Calculations on a (110) thin film of AuBa2Mg (ca. 8 Å thick, in the ordered crystal's own setting, outermost Au sites occupied by Ag) with rev-vdW-DF2 yield a work function Φ of 2.72 eV.

Calculations on a (010) thin film of IrNiO4 (t_film ≈ 12 Å, surface ∥ parent {110}_tet) with vdW-DF-C09 yield a density of states within about 0.2 eV of the Fermi energy of 0.673 states/eV per atom, a spin polarisation of the electronic states near the Fermi level of -8.86 % and a maximum spin magnetic moment on a single atom of 0.867 Bohr magnetons.

Calculations on As7BiSe12 (Pm, #6) with r²SCANh (remark: doubtful: it includes the strain energy of another functional's geometry) yield an enthalpy of mixing ΔH_mix from the Pnma end members Bi2Se3 and As2Se3 of 9.164 meV per atom.

Calculations on GaPt3Sc4 (R-3m, #166) with r²SCAN+SOC yield a calculated energy band gap of 0.00 eV.